First-principles data

Co2AgCu (I4/mmm) / BEEF-vdW / N(E) within ~0.4 eV of EF 1.074 states/eV per atom / DOS spin polarization near EF -73.99 % / maximum local spin moment 1.716 Bohr magnetons
MgGa2Al2 (I4/mmm, tetragonal) / AM05 (remark: doubtful) / N(E) within ~0.4 eV of EF 0.293 states/eV per atom
Cu3Au-type PdCu3, zirconium atom occupying a palladium lattice site, 1/8 substitution / r²SCAN+D3(BJ)-ATM / N(E) within ~0.4 eV of EF 0.371 states/eV per atom
Ti3Te (Pm-3n, cubic), neutral tellurium vacancy, 32-atom host supercell / DFT-PBEsol / N(E) within ~0.4 eV of EF 1.433 states/eV per atom
ZrTi3Ta6Si8 (P1, triclinic) / DFT-PBEsol / N(E) within ~0.4 eV of EF 0.417 states/eV per atom / ΔE_mix vs. P21/c Ti2Ta3Si4 and P21/c Zr2Ta3Si4 2.862 meV/atom
Sr2FeNbO6 (Fm-3m), Ge substituting for Fe, 1 in 4 / DFT-PBEsol / N(E) within ~0.4 eV of EF 0.242 states/eV per atom / DOS spin polarization near EF -81.87 % / total spin moment ms of the cell 2 Bohr magnetons / maximum local spin moment 0.618 Bohr magnetons
NiAg6Zn (P4/mmm, tetragonal) / DFT (r2SCAN) / N(E) within ~0.4 eV of EF 0.380 states/eV per atom
HfZr2TiSi8 (Amm2, orthorhombic), tantalum atom occupying a zirconium lattice site, x_Ta = 16.7% / hybrid DFT (HSE06) / N(E) within ~0.4 eV of EF 0.245 states/eV per atom